We ran HSE06 on r2SCAN geometries on an O atom (bonded to 3 In and 1 Ga; 3.00 Å from the defect) at an O vacancy (charge +2; the missing O was bonded to 4 In; nearest metals In at 2.5 Å, In at 2.6 Å, In at 2.7 Å, In at 2.8 Å and Ga at 2.9 Å) in amorphous indium-gallium oxide (3:1 In:Ga) (remark: such values missed their lab check; a learned potential made the glass) and found that its ¹⁷O quadrupole coupling constant (C_Q) is 1.48 MHz.
We ran PBE0-D3(BJ)/SMD//B3LYP-D4 on the aqueous cleavage of the Ge-Si bond of GeH2(SiH3)-SiH3 (a cluster model of SiGe) by OH⁻ (no further explicit waters, etchant at 1 mol/L, direct path with no adduct) (remark: this method missed its lab check; with so few waters the barrier may be far off; ωB97M-V's barriers for Ge and SiGe are far above those from measured etch rates) and found that its effective activation Gibbs energy at 25 °C (maximum rise above the lowest preceding minimum, reactants included) is 71.9 kJ mol⁻¹ and its log10(k$_{Eyring}$/s⁻¹) per bond at 25 °C with 1 mol/L etchant is 0.2.